DFT results

Crystal	Symmetry	System	Functional	Remark	Specific surface energy [J m-2]
orthorhombic Ta3Ge4Si2	#21	(001) slab, 6.7 Å film	DFT (PBE)	doubtful: it includes the strain energy of another functional's geometry	1.74
ε-tantalum nitride	#189	(10-10) slab, 10.5 Å film	DFT (PBE)	doubtful: it includes the strain energy of another functional's geometry	3.46
SrMgO2	Pnma	(001) surface, 16.3 Å film	PBE+D3(BJ)	doubtful: it includes the strain energy of another functional's geometry	1.45
Co2ZrSi2	I4/mmm	(100) surface, 7.4 Å film	DFT (LDA)	-	3.05